Simulation summary

Compound; Symmetry; System; Functional; Remark; Result; expt.
rhombohedral ZnBe4Te4S; R3m; temperature: 300; DFT-r2SCAN; -; κph ∥ c (300 K, BTE, r2SCAN) 20.05 W/m·K; -
CuAl4As3Te2; I-4m2; (001) surface; DFT-r2SCAN; -; E_vac − E_VBM 5.53 eV; -
orthorhombic Hf4Sb3Te5; Pmm2; -; DFT-r2SCAN; -; theoretical band-gap energy 0.00 eV; -
TlCdAsSe3; Pmn21; (010) surface; r²SCAN+rVV10; may be polar; surface formation energy 0.38 J/m^2; -
trigonal KBaCu; P-3m1; spin-orbit: if heavy; linear response in r²SCAN; -; EPC constant λ (r2SCAN, SOC-corrected where applicable) 0.21; -
monoclinic Be4SnAs11; C2/m; -; DFT-r2SCAN; -; net spin moment 0.00 μ_B/atom; -
TiNbRu2; Fm-3m; (211) surface; DFT-PBEsol; -; surface formation energy 2.59 J/m^2; -
orthorhombic TlBaMg3V3O12; Imma; -; DFT-r2SCAN; -; net spin moment 0.00 μ_B/atom; -
monoclinic Pt3SnO8; P2_1/c; -; r²SCANh; -; enthalpy of formation -0.91 eV atom⁻¹; -
Ti2Nb2O9; Pmmn; -; DFT-HSE06; -; theoretical Eg^dir 4.37 eV; -
Fe2Ni3Al; Cmmm; -; DFT-r2SCAN; -; "theoretical density 7.67 g/cm³; formation energy ΔEcp relative to the most competing phases 51 meV/atom; cohesive energy per atom 4.73 eV atom⁻¹; DOS at the Fermi level 0.54 per eV per atom"; -
Ca2Nb2O7; Cc; -; DFT-r2SCAN; -; theoretical Eg^dir 2.08 eV; -
Rb2Sn4TeCl8; I4/m; -; HSEsol; -; "electronic dielectric constant 3.91; lowest zone-center optical phonon frequency 14 cm^-1; highest Γ-point phonon frequency including LO–TO splitting 271 cm^-1"; -
LiBe2BO4; Pc; -; r²SCANh; -; V/N 6.9 Å3/atom; -
CdI2-type NiO2; -; -; AMSET without the carriers' screening of phonons (r²SCAN's bands fitted to HSE06's, with spin-orbit coupling); -; "fraction of electron scattering due to polar phonons in the pure crystal at 600 K 85 %; ratio of the maximum n-type power factor along the best axis to the worst-axis power factor at the same carrier concentration (AMSET, 600 K) 1.7; n-type PF_max at 600 K (AMSET, best axis) 53.7 μW/(cm K²); electrical conductivity at an electron concentration of 10¹⁹ cm⁻³ and 600 K (AMSET) 46 S/cm; electron mobility at n = 10¹⁹ cm⁻³ and 600 K (AMSET) 29 cm²/Vs"; -
cubic Sn11As4; F-43m; temperature: 300; r²SCAN+rVV10; without scattering by electrons; "highest principal lattice thermal conductivity (LTC) at 300 K from an r2SCAN phonon BTE calculation 7.93 W/m·K; isotropic average of the lattice thermal conductivity tensor at 300 K without isotopic disorder (phonon Boltzmann equation, r2SCAN meta-GGA) 8.13 W/m·K; κL along a at 300 K (BTE, r2SCAN) 7.93 W/m·K; component of the lattice thermal conductivity tensor along b at 300 K (DFT-r2SCAN, BTE) 7.93 W/m·K; κph ∥ c (300 K, BTE, r2SCAN) 7.93 W/m·K"; -
tetragonal Zn2GaTaN4; I-4; (102) facet; DFT-r2SCAN; may be polar; surface formation energy 2.03 J/m^2; -
tetragonal Ba2TaO4; P4/mmm; -; DFT-r2SCAN; -; K0 132 GPa; -
2H-SnS2; P-3m1; -; DFT-HSE06; or more; HSE06 minimum direct CB1–CB2 splitting near the CBM 3 eV; -
orthorhombic RuIr2ZnGa2Ge2; Pnn2; -; DFT-r2SCAN; -; V/N 15.0 Å3/atom; -
cubic MgTi3N; Pm-3m; -; DFT-r2SCAN; -; "rigidity modulus 86 GPa; Young's modulus (Y) 216 GPa"; -
tetragonal BeGaBO4; I-4; -; DFT-r2SCAN; -; formation energy ΔEcp relative to the most competing phases 23 meV/atom; -
TiO2(B); -; -; DFT-HSE06; -; theoretical band-gap energy 4.38 eV; band gap 3.0 eV (TiO2 (B), n-type)
tetragonal Ba2SrAu2Al2O5; I4/mmm; -; DFT-r2SCAN; -; K0 98 GPa; -